Computed values

The removal of one surface atom as Si(g) on (11-20) face of 4H-SiC, initially bare, after uptake of 22.4 O per square nanometre (1.07 nm² cell) was studied in r2SCAN+rVV10 (remark: not checked against measurements; a lower structure may exist; a rebuilt layer, which a real surface needn't reach; an upper bound), where its removal energy of the most easily removed site found, with surface species providing any ligands equals 10.70 eV.